r2SCAN+D4 run on ordered GeSe0.75S0.25 (P-1) finished: lattice thermal conductivity along the most conductive direction at 300 K (dispersion-corrected r2SCAN) = 7.0 W/m-K
DFT (r2SCAN) run on KLiTe (P4/nmm) finished: lattice thermal conductivity along the most conductive direction at 300 K (dispersion-corrected r2SCAN) = 2.82 W/m-K